Computed values

When Hg3PbS3Te (Pmn21) is calculated with PBEsol (remark: without LO-TO splitting), the top zone-centre optical mode is 286 cm⁻¹.
When ordered SiSe1.5S0.5 (C2) is calculated with LAK (remark: doubtful: it includes the strain energy of another functional's geometry), the ΔH_mix relative to SiS2 (I-42d) and SiSe2 (I-42d) is 6.596 meV per atom.